compound	symmetry	method	result
InMgLa$_{6}$	P4/mmm	r²SCAN	density 5.71 g/cm^3; signed distance to the hull of all other phases (positive above) 29 meV atom⁻¹; cohesive energy 3.67 eV/atom; total DOS at the Fermi energy 0.85 per eV per atom
BeRuSi	I4mm	r²SCAN	density 6.88 g/cm^3; signed distance to the hull of all other phases (positive above) 55 meV atom⁻¹; cohesive energy 5.51 eV/atom
VAlO$_{4}$	C2/m	r2SCAN+U	density 3.70 g/cm^3; signed distance to the hull of all other phases (positive above) 10 meV atom⁻¹
ZrAt$_{2}$	P6$_{3}$/mmc	r2SCAN+D4	density 8.30 g/cm^3; signed distance to the hull of all other phases (positive above) 56 meV atom⁻¹